First-principles data

compound; system; theory; remark; result
SiMe3(NEt2) adsorbed on diamond(100)-(2×1), with one H on each dimer atom; coverage 0.99 per nm², intact; rev-vdW-DF2//r2SCAN+rVV10; not checked against measurements; binding energy to the surface (negative if bound) -0.51 eV
Hf(NEtMe)4 adsorbed on amorphous InGaZnO4 with 6.9 OH per nm²; coverage 0.43 per nm², intact; rev-vdW-DF2//r2SCAN+rVV10; "not checked against measurements; one small patch, and a learned potential made the glass; the surface is metastable, as it has a lower form; at best metastable, as a reacted form is lower in r2SCAN+rVV10"; binding energy to the surface (negative if bound) -2.12 eV
WF₆ adsorbed on hydroxylated hexagonal La₂O₃(0001) with 10.0 OH per nm²; molecularly adsorbed at 0.83 per nm²; ωB97M-V//r2SCAN+rVV10; "not checked against measurements; partly dissociated, with a bond stretched by over 18%; one of several forms of this termination; the surface is metastable, as it has a lower form; a bond of the surface opens"; binding energy to the surface (negative if bound) -3.73 eV
ZrCl₄* on m-HfO₂(001) fluorinated with 7.6 bridging F per nm²; molecularly adsorbed at 0.95 per nm²; RPBE-D3//r2SCAN+rVV10; "not checked against measurements; one of several forms of this termination; the surface is metastable, as it has a lower form"; binding energy to the surface (negative if bound) -1.71 eV
CO₂ adsorption complex on OH-covered amorphous Al₂O₃, with 7.2 OH groups/nm²; molecularly adsorbed at 0.90 per nm²; HSE06-D3//r2SCAN+rVV10; "not checked against measurements; one small patch, and a learned potential made the glass; the surface is metastable, as it has a lower form; at best metastable, as a reacted form is lower in r2SCAN+rVV10"; binding energy to the surface (negative if bound) -0.48 eV
O₃ on F- and NH-terminated β-Si₃N₄(0001) (6.0 and 6.0 per nm², respectively); molecularly adsorbed at 0.67 per nm²; RPBE-D3//r2SCAN+rVV10; "not checked against measurements; the gap nearly closes, so it's sensitive to the cell and method"; binding energy to the surface (negative if bound) -0.24 eV
Al(CH3CH(CH2)CH3)2(Me-amd) adsorbed on Al/Rh-terminated RhAl(110); Me-amd: N,N'-dimethylacetamidinate; r2SCAN+rVV10//rev-vdW-DF2; the same calculation in rev-vdW-DF2 missed its lab check; "ΔE_ads (negative for stable adsorption) -2.35 eV; formation energy referenced to solid Al and gas-phase CH₄, NH₃ and H₂ 7.30 eV"
SiCl₃OC(CH₃)(CHC(CH₃)(O))/NiSi(111) (Ni/Si termination); -; r2SCAN+rVV10//rev-vdW-DF2; "the same calculation in rev-vdW-DF2 missed its lab check; a lower, chelated state may have been missed"; "ΔE_ads (negative for stable adsorption) -2.36 eV; E_form relative to CH₄, H₂O, SiH₄, HCl and H₂ gases 0.67 eV"